We ran PET-OMAD-S (machine-learned potential) on SiO$_2$ (space group P6$_2$22, no. 180) (+2% [0001] uniaxial strain) and found that its E$_{strain}$ is 1.710 meV atom⁻¹ and its uniaxial stress (+ tensile, − compressive) is 2.003 GPa.

We ran rigid-ion Morse (force field) on MgZnSiO$_4$ (space group Imma, no. 74) (+2.4% uniaxial deformation along [010], cell otherwise fixed) and found that its E$_{strain}$ is 5.264 meV atom⁻¹ and its uniaxial stress (+ tensile, − compressive) is 7.143 GPa.

We ran r²SCAN on Ge$_9$SnSi$_2$ (space group Cm, no. 8) (+4.5% [010] uniaxial strain) and found that its E$_{strain}$ is 17.72 meV atom⁻¹ and its uniaxial stress (+ tensile, − compressive) is 5.462 GPa.

When Sb$_2$Te$_3$ (space group R$\bar{3}$m, no. 166) (+1.5% [11$\bar{2}$0] uniaxial strain) is calculated with PBE+D3(BJ), the E$_{strain}$ is 1.096 meV atom⁻¹ and the uniaxial stress (+ tensile, − compressive) is 0.742 GPa.

When Ba2TaSnO6 (space group P4/mmm) (+2.4% biaxial strain in the (100) plane) is calculated with PET-OMat-S (machine-learned potential), the E$_{strain}$ is 11.83 meV atom⁻¹ and the average in-plane stress (tensile positive) is 4.982 GPa.

We ran GGA-PBEsol on MgZn2SeTe2 (space group Imm2) (-2.4% biaxial strain in the (001) plane, other dimensions held) and found that its E$_{strain}$ is 11.68 meV atom⁻¹ and its average in-plane stress (tensile positive) is -2.880 GPa.

When InAlN2 (space group P3m1) (+0.5% biaxial strain in the (0001) plane) is calculated with GGA-PBEsol, the E$_{strain}$ is 0.679 meV atom⁻¹ and the average in-plane stress (tensile positive) is 1.580 GPa.

When alpha-Zn3P2 (space group P42/nmc) (+2% biaxial strain in the (001) plane) is calculated with GGA-PBEsol, the E$_{strain}$ is 4.349 meV atom⁻¹ and the average in-plane stress (tensile positive) is 2.072 GPa.

When MoSeTe (space group P$\bar{3}$m1, no. 164) ((0001)-plane biaxial strain: -2.4%) is calculated with DFT-LDA, the E$_{strain}$ is 16.86 meV atom⁻¹ and the average in-plane stress (tensile positive) is -5.237 GPa.

When BaCaTi$_2$O$_6$ (space group Fm$\bar{3}$m, no. 225) ((110)-plane biaxial strain: +3%) is calculated with rigid-ion Morse (force field), the E$_{strain}$ is 22.59 meV atom⁻¹ and the average in-plane stress (tensile positive) is 9.469 GPa.

We ran GGA-PBE on Ta$_2$NbVO$_{10}$ (space group Pm, no. 6) (+2% [100] uniaxial strain) and found that its E$_{strain}$ is 2.523 meV atom⁻¹ and its uniaxial stress (+ tensile, − compressive) is 2.984 GPa.

When Pt$_3$Zn$_3$Sn$_2$ (space group P$\bar{6}$m2, no. 187) ((0001)-plane biaxial strain: -1.5%) is calculated with GGA-PBEsol, the E$_{strain}$ is 3.461 meV atom⁻¹ and the average in-plane stress (tensile positive) is -2.022 GPa.

We ran PET-MAD-S 1.6 (machine-learned potential) on BaSr$_2$Nb$_3$O$_9$ (space group P4/mmm, no. 123) ((001) in-plane biaxial strain of -2.25%, no out-of-plane cell relaxation) and found that its E$_{strain}$ is 19.79 meV atom⁻¹ and its average in-plane stress (tensile positive) is -11.26 GPa.

We ran DFT-LDA on 1T-HfSe2 (space group P-3m1) (-1.5% uniaxial strain along [11-20]) and found that its E$_{strain}$ is 1.956 meV atom⁻¹ and its uniaxial stress (+ tensile, − compressive) is -1.695 GPa.

We ran PET-OMat-S (machine-learned potential) on ordered Sn$_{0.5}$Ge$_{0.25}$Si$_{0.25}$ (space group Pmm2, no. 25) ((001)-plane biaxial strain: +3%) and found that its E$_{strain}$ is 12.03 meV atom⁻¹ and its average in-plane stress (tensile positive) is 2.212 GPa.

We ran CHGNet 0.3.0 (machine-learned potential) on Ag$_3$LiS$_2$ (space group Ibam, no. 72) (-1.5% [100] uniaxial strain) and found that its E$_{strain}$ is 0.076 meV atom⁻¹ and its uniaxial stress (+ tensile, − compressive) is -0.090 GPa.

When O3-NaCoO$_2$ (space group R$\bar{3}$m, no. 166) (-4.5% [0001] uniaxial strain) is calculated with PET-MAD-S 1.6 (machine-learned potential), the E$_{strain}$ is 13.19 meV atom⁻¹ and the uniaxial stress (+ tensile, − compressive) is -10.19 GPa.

We ran SevenNet-0 (machine-learned potential) on Cr$_2$TiS$_4$ (space group C2/m, no. 12) (+2% uniaxial deformation along [001], cell otherwise fixed) and found that its E$_{strain}$ is 2.631 meV atom⁻¹ and its uniaxial stress (+ tensile, − compressive) is 2.427 GPa.

When ZrTi3O8 (space group C222) (+1% uniaxial strain along [001]) is calculated with MACE-MPA-0 (machine-learned potential), the E$_{strain}$ is 0.665 meV atom⁻¹ and the uniaxial stress (+ tensile, − compressive) is 1.692 GPa.

When beta-Ge$_3$N$_4$ ((0001)-plane biaxial strain: -0.75%) is calculated with PBE+D3(BJ) (remark: doubtful: it includes the strain energy of another functional's geometry), the E$_{strain}$ is 3.226 meV atom⁻¹.

When LaLuAl$_2$O$_6$ (space group R32, no. 155) ((0001)-plane biaxial strain: +3%) is calculated with GGA-PBE (remark: doubtful), the E$_{strain}$ is 25.05 meV atom⁻¹.

When ordered HgS$_{0.5}$Te$_{0.5}$ (space group P3m1, no. 156) ((0001) in-plane biaxial strain of +2%, no out-of-plane cell relaxation) is calculated with GGA-PBEsol, the E$_{strain}$ is 6.812 meV atom⁻¹ and the average in-plane stress (tensile positive) is 1.953 GPa.

When LiNbO3-type LiTaO$_3$ ((11$\bar{2}$0) in-plane biaxial strain of +2.4%, no out-of-plane cell relaxation) is calculated with GGA-PBEsol, the E$_{strain}$ is 11.28 meV atom⁻¹ and the average in-plane stress (tensile positive) is 7.022 GPa.

We ran PBEsol+D3(BJ) on ordered AlAs$_{0.5}$Sb$_{0.5}$ (space group R3m, no. 160) (+2.4% shear, axes [0001] and [1$\bar{1}$00]) and found that its E$_{strain}$ is 1.321 meV atom⁻¹ and its shearing stress (τ) is 0.688 GPa.

When Laves phase KBi$_2$ ((001)-plane biaxial strain: +3.6%) is calculated with r²SCAN (remark: doubtful: the k-mesh, or the interpolation on it, may be too coarse), the E$_{strain}$ is 3.829 meV atom⁻¹ and the average in-plane stress (tensile positive) is 0.966 GPa.

We ran GFN1-xTB (tight binding) on CSi$_7$ (space group Cm, no. 8) ((001) in-plane biaxial strain of +1.5%, no out-of-plane cell relaxation) and found that its E$_{strain}$ is 5.681 meV atom⁻¹ and its average in-plane stress (tensile positive) is 3.058 GPa.

We ran GFN1-xTB (tight binding) on InGa$_2$P$_3$ (space group I$\bar{4}$m2, no. 119) (+2.25% shear, axes [100] and [001]) and found that its E$_{strain}$ is 1.669 meV atom⁻¹ and its shearing stress (τ) is 1.021 GPa.

When CoPdTe$_4$ (space group P2/m, no. 10) ((001)-plane biaxial strain: -0.8%) is calculated with PET-OMat-S (machine-learned potential), the E$_{strain}$ is 0.713 meV atom⁻¹ and the average in-plane stress (tensile positive) is -0.594 GPa.

We ran SevenNet-0 (machine-learned potential) on LaZn5 (space group P6/mmm) (-2.4% biaxial strain in the (0001) plane, other dimensions held) and found that its E$_{strain}$ is 10.35 meV atom⁻¹ and its average in-plane stress (tensile positive) is -3.943 GPa.

When LiBr (space group P6$_3$/mmc, no. 194) ((10$\bar{1}$0)-plane biaxial strain: -1%) is calculated with PBE+SOC, the E$_{strain}$ is 0.742 meV atom⁻¹ and the average in-plane stress (tensile positive) is -0.562 GPa.

When 2H-SnS2 (space group P-3m1) (+4.5% shear strain between [11-20] and [1-100]) is calculated with PBE+D3(BJ), the E$_{strain}$ is 6.633 meV atom⁻¹ and the shearing stress (τ) is 2.101 GPa.

When szomolnokite (H$_2$FeSO$_5$) (space group C2/c, no. 15) (+0.75% shear, axes [100] and [010]) is calculated with SevenNet-0 (machine-learned potential) (remark: not the ground state), the E$_{strain}$ is 0.044 meV atom⁻¹ and the shearing stress (τ) is 0.180 GPa.